{"formula": "CuMnPdO4", "sg": "Imma", "xc": "r²SCAN+U", "calculated least direct gap [eV]": 0.73}
{"formula": "Hf4CTe5", "sg": "#12", "xc": "DFT (r2SCAN)", "states at the Fermi level [per eV per atom]": 0.46}